BEEF-vdW gives C1 Ge6 Sn5 in Cm a D(E) averaged from about 0.4 eV below to about 0.4 eV above E<sub>F</sub> of 0.136 states/eV per atom. DFT (r2SCAN) predicts that the (100) surface plane of Ag2 Ca1 Ga2 in P4/nmm (4.3-Å-thick slab) has a workfunction of 4.0 eV.